First-principles data

| Crystal | Symmetry | Method | Remark | Result |
|---|---|---|---|---|
| PuBr5Cl | Cm | HSE | - | theoretical bandgap energy 0.00 eV |
| Ru5Zr4Sc | P4/mmm | r²SCAN | metallic, and in good metals electrons carry most of the heat | K/G 2.09; speed of sound (longitudinal) 5.80 km/s; transverse sound velocity 3.14 km/s; Debye-averaged speed of sound 3.50 km/s; θ_Debye 404 K; minimum phonon thermal conductivity 1.0 W/(m·K) |